| Compound | Space group | System | Method | Calculated smallest direct gap [eV] |
|---|---|---|---|---|
| Zn4S2SeTe | P3m1 | +2% uniaxial strain along [0001] | DFT (r2SCAN) | 0.625 |
| C6H4Br2O2Se | Pc | at a pressure of 1.5 GPa | rVV10 | 2.498 |
| NaKIn2O2 | Cm | - | optB88-vdW | 0.851 |
| Ti2Al2O7 | C2/c | at a pressure of 12 GPa | hybrid DFT (HSE06) | 4.903 |